Computed values

| crystal | space group | case | functional | remark | result |
|---|---|---|---|---|---|
| sinoite (N2OSi2) | - | - | DD-RSH-CAM | - | calculated band-gap energy 8.32 eV |
| AuSc5 | C2/m, No. 12 | - | SOGGA | - | E_f -0.24 eV/atom |
| STi | P-62m, No. 189 | - | HSE06 | - | electronic density of states near the Fermi level (within about 0.2 eV) 0.326 states/eV per atom |
| KNa2InCl6 | R-3 | - | PBEsol | - | frequency of the lowest Γ-point optical mode (negative values denote imaginary frequencies) 63.59 cm^-1; mean clamped-ion dielectric constant 2.670; n∞ (orientational average) 1.634; Δn (ne − no) 0.041 |
| Hf4GeSi | I422 | - | PBEsol | - | frequency of the lowest Γ-point optical mode (negative values denote imaginary frequencies) 101.0 cm^-1; phonon contribution to the basal-plane electrical resistivity at 300 K 34.44 micro-ohm cm; ρph(300 K) along c 13.39 micro-ohm cm; λep 0.265; average distance an electron travels between collisions at 300 K 9.005 nm |
| AgCa2CuP2 | P-6m2, No. 187 | - | LDA | - | E_f -0.85 eV/atom |
| AsCdFMgO4 | C2/c, No. 15 | - | PBEsol+D3(BJ) | - | calculated band-gap energy 2.56 eV |
| Rb3CdH5 | I4/mcm | - | r2SCAN | - | conduction-band effective mass 0.57 m₀ |
| HgPb3S2Se2 | Pmm2, No. 25 | - | BEEF-vdW | - | E_f -0.41 eV/atom |
| La2CoIrGe2 | P-4m2 | - | r2SCAN+rVV10 | - | net spin moment 0.10 Bohr magnetons per atom |
| TiAs | P-6m2 | - | HISS | - | net spin moment 0.49 Bohr magnetons per atom |
| MoNiTi2 | P4/mmm, No. 123 | - | r2SCAN | - | theoretical density 7.114 g/cm³; average nearest-neighbor distance 2.664 Å; unit cell dimension a 3.115 Å; lattice constant c 6.023 Å; average Ni-site bond length (14 nearest neighbors) 2.840 Å |
| Fe2Ni3Pd | P4/mmm | - | EAM (force field) | doubtful: it relaxed to a cell whose proportions differ from the given one's by over 8%; without LO-TO splitting | maximum zone-center phonon frequency (no LO-TO splitting) 298 cm^-1 |
| AlGaNbTi | Pmmm, No. 47 | - | PBEsol | without LO-TO splitting | maximum zone-center phonon frequency (no LO-TO splitting) 328 cm^-1 |
| Ta3Zn | Pm-3n, No. 223 | - | BEEF-vdW | - | volume per atom 17.4 Å³ per atom |
| CoGeTi | P-62m, No. 189 | +3.6% equibiaxial strain in (0001) | PBEsol+SOC | - | maximum site-projected spin moment 0.470 μ_B; largest single-atom μ_orb (magnitude) 0.024 μ_B |